Computed values

With r2SCAN+rVV10, we obtain for Sn₂YO₃Cl (P4/nmm) a bulk modulus of 52 GPa.